Ta2W3Mo2 in R-3m, (10-11) surface, 11.4 Å film | r2SCAN | average nearest-neighbour interatomic distance 2.655 Å | slab thickness between the outermost nuclei 10.48 Å | shortest interatomic distance 2.546 Å
cubic Sc2CoGa in Fm-3m, (1 1 0) facet, 4.5-Å-thick slab | PBEsol (remark: not the ground state) | average nearest-neighbour interatomic distance 2.440 Å | slab thickness between the outermost nuclei 2.481 Å | shortest interatomic distance 2.360 Å
tetragonal RhPtCu4 in P4/mmm, (1 0 1) facet, 10.5-Å-thick slab | r2SCAN | average nearest-neighbour interatomic distance 2.490 Å | slab thickness between the outermost nuclei 9.308 Å | shortest interatomic distance 2.415 Å
CoNiGe, film with its surfaces parallel to the (10-10) planes, ca. 11 Å thick, in the ordered crystal's own setting, outermost Co sites occupied by Pt | PBEsol | average nearest-neighbour interatomic distance 2.378 Å | height difference Δz between the highest and lowest atoms 9.864 Å | separation between a replacement atom and the closest atom in the rest of the thin film 2.438 Å
tetragonal Mg4CuZn in I422, (1 0 0) facet, 16.4-Å-thick slab | r2SCAN | average nearest-neighbour interatomic distance 2.682 Å | slab thickness between the outermost nuclei 15.01 Å | shortest interatomic distance 2.576 Å
CoAsS in Pca21, (010) surface, 16.5 Å film | HSE06 | average nearest-neighbour interatomic distance 2.241 Å | slab thickness between the outermost nuclei 15.12 Å | shortest interatomic distance 2.138 Å
MgRh3In2 in P-3m1, (10-10) surface, 15.5 Å film | r2SCAN | average nearest-neighbour interatomic distance 2.693 Å | slab thickness between the outermost nuclei 14.25 Å | shortest interatomic distance 2.604 Å
monoclinic TiNiCu2 in P21/m, (0 1 0) facet, 5.6-Å-thick slab | r2SCAN | average nearest-neighbour interatomic distance 2.405 Å | slab thickness between the outermost nuclei 3.856 Å | shortest interatomic distance 2.296 Å
ScPd2Cu, film with its surfaces parallel to the (100) planes, approximately 10 Å in thickness, {110}-oriented in the parent tetragonal frame, gold in place of the outermost copper | PBEsol | average nearest-neighbour interatomic distance 2.667 Å | height difference Δz between the highest and lowest atoms 8.365 Å | separation between a replacement atom and the closest atom in the rest of the thin film 2.784 Å
Sc2V3O8 in C2/m, (100) surface, 5.0 Å film | r2SCAN | average nearest-neighbour interatomic distance 1.907 Å | slab thickness between the outermost nuclei 3.667 Å | shortest interatomic distance 1.888 Å
cubic La2IrPd in Fm-3m, (1 1 0) facet, 5.0-Å-thick slab | r2SCAN | average nearest-neighbour interatomic distance 2.801 Å | slab thickness between the outermost nuclei 2.710 Å | shortest interatomic distance 2.754 Å
orthorhombic SnSTe in Imma, (1 1 0) facet, 11.1-Å-thick slab | PBEsol | average nearest-neighbour interatomic distance 2.637 Å | slab thickness between the outermost nuclei 9.217 Å | shortest interatomic distance 2.496 Å
orthorhombic TlSbO4 in Cmmm, (0 1 0) facet, 10.8-Å-thick slab | r2SCAN | average nearest-neighbour interatomic distance 2.032 Å | slab thickness between the outermost nuclei 9.791 Å | shortest interatomic distance 1.939 Å
hexagonal MgPd3Au3 in P63/m, (10-10) facet, 12.8-Å-thick slab | r2SCAN | average nearest-neighbour interatomic distance 2.738 Å | slab thickness between the outermost nuclei 11.95 Å | shortest interatomic distance 2.655 Å
In2O3 in R-3, (11-20) surface, 8.3 Å film | HSE06 | average nearest-neighbour interatomic distance 2.076 Å | slab thickness between the outermost nuclei 7.513 Å | shortest interatomic distance 1.994 Å
CoIn2, film with its surfaces parallel to the (101) planes, about 8 Å thick, with nickel in place of the outermost cobalt | PBEsol | average nearest-neighbour interatomic distance 2.569 Å | height difference Δz between the highest and lowest atoms 6.876 Å | separation between a replacement atom and the closest atom in the rest of the thin film 2.531 Å
orthorhombic NbCoP in Pnma, (1 0 0) facet, 9.1-Å-thick slab | r2SCAN | average nearest-neighbour interatomic distance 2.304 Å | slab thickness between the outermost nuclei 8.715 Å | shortest interatomic distance 2.109 Å
rhombohedral KRuO3 in R-3m, (10-11) facet, 4.5-Å-thick slab | r2SCAN | average nearest-neighbour interatomic distance 2.022 Å | slab thickness between the outermost nuclei 4.008 Å | shortest interatomic distance 1.747 Å
hexagonal Sc2ZrO in P63/mmc, (10-10) facet, 8.2-Å-thick slab | r2SCAN | average nearest-neighbour interatomic distance 2.372 Å | slab thickness between the outermost nuclei 7.311 Å | shortest interatomic distance 2.139 Å
In3GaN4 in R-3m, (11-20) surface, 8.0 Å film | r2SCAN | average nearest-neighbour interatomic distance 2.179 Å | slab thickness between the outermost nuclei 6.603 Å | shortest interatomic distance 2.001 Å
trigonal CsHgTlCl6 in P312, (11-20) facet, 13.7-Å-thick slab | r2SCAN | average nearest-neighbour interatomic distance 2.553 Å | slab thickness between the outermost nuclei 13.59 Å | shortest interatomic distance 2.308 Å
orthorhombic ScZnSn in Pnma, (0 1 0) facet, 8.6-Å-thick slab | r2SCAN | average nearest-neighbour interatomic distance 2.786 Å | slab thickness between the outermost nuclei 7.119 Å | shortest interatomic distance 2.613 Å
RbAgO2 in Cmcm, (100) surface, 11.6 Å film | HSE06 | average nearest-neighbour interatomic distance 2.175 Å | slab thickness between the outermost nuclei 9.364 Å | shortest interatomic distance 1.979 Å
tetragonal Sc5Pt4Ga in P4/mmm, (1 1 0) facet, 9.3-Å-thick slab | r2SCAN | average nearest-neighbour interatomic distance 2.739 Å | slab thickness between the outermost nuclei 7.513 Å | shortest interatomic distance 2.630 Å
orthorhombic SrSnS2 in Pmn21, (0 1 0) facet, 11.8-Å-thick slab | PBEsol | average nearest-neighbour interatomic distance 2.813 Å | slab thickness between the outermost nuclei 8.807 Å | shortest interatomic distance 2.767 Å
V5Se4 in I4/m, (110) surface, 6.5 Å film | r2SCAN (remark: doubtful) | average nearest-neighbour interatomic distance 2.484 Å | slab thickness between the outermost nuclei 4.584 Å | shortest interatomic distance 2.461 Å
rhombohedral Ni3Cu2 in R-3m, (10-11) facet, 6.4-Å-thick slab | PBEsol | average nearest-neighbour interatomic distance 2.398 Å | slab thickness between the outermost nuclei 5.568 Å | shortest interatomic distance 2.363 Å
orthorhombic VCoNi2Si5 in Imm2, (0 1 0) facet, 3.8-Å-thick slab | r2SCAN | average nearest-neighbour interatomic distance 2.263 Å | slab thickness between the outermost nuclei 3.309 Å | shortest interatomic distance 2.212 Å
orthorhombic Hf3Rh2PdGaAl2 in Amm2, (0 1 0) facet, 12.4-Å-thick slab | r2SCAN | average nearest-neighbour interatomic distance 2.628 Å | slab thickness between the outermost nuclei 10.78 Å | shortest interatomic distance 2.539 Å
Ti3Ru4Al, film with its surfaces parallel to the (100) planes, roughly 9 Å in thickness, a {110} face of the cubic parent, outermost aluminum substituted with gallium | PBEsol | average nearest-neighbour interatomic distance 2.534 Å | height difference Δz between the highest and lowest atoms 6.578 Å | separation between a replacement atom and the closest atom in the rest of the thin film 2.607 Å
tetragonal LaRuNAs in P4/nmm, (1 0 0) facet, 4.0-Å-thick slab | r2SCAN | average nearest-neighbour interatomic distance 2.162 Å | slab thickness between the outermost nuclei 2.612 Å | shortest interatomic distance 1.908 Å
hexagonal RhAl2 in P-62m, (10-10) facet, 6.1-Å-thick slab | r2SCAN | average nearest-neighbour interatomic distance 2.503 Å | slab thickness between the outermost nuclei 4.617 Å | shortest interatomic distance 2.438 Å